Calculated properties

B2 MgSc (space group Pm-3m), +1.6% uniaxial strain along [110], other dimensions held / r²SCAN / mean distance to the nearest neighbour: 3.115 Å / shortest distance from Sc to its first shell of neighbours: 3.115 Å / longest distance from Sc to its first shell of neighbours: 3.149 Å
Ba2PbTi3O9 (space group P4/mmm), at 5 GPa / GGA-PBE / mean electron effective mass: 0.63 electron masses
ordered Ta0.5Nb0.5Co3 (space group P-6m2) / PET-OMat-S (machine-learned potential) / formation energy: -0.21 eV per atom
EuRhTl (space group Pnma) / PBE+U / lattice constant a: 7.633 Å / lattice constant b: 4.417 Å / lattice constant c: 8.697 Å
Cd2AsBr (space group P3m1), +1% biaxial strain in the (0001) plane, other dimensions held / GGA-PBE (remark: without LO-TO splitting) / highest zone-center phonon frequency: 202 cm⁻¹
LiAg3 (space group Cmmm), on the lattice of AuAg3 / revPBE / density of states within about 0.2 eV of the Fermi level: 0.328 states/eV per atom / mean Fermi velocity: 10.33 10⁵ m/s
InGaO3 (space group Cm), +1.6% uniaxial strain along [001], other dimensions held / GGA-PBE (remark: doubtful) / hole mass (harmonic mean over directions): 2.250 m_e
TiHf2TaSi4 (space group Pmmm) / GGA-PBE (remark: doubtful: it includes the strain energy of another functional's geometry) / formation energy: -0.40 eV per atom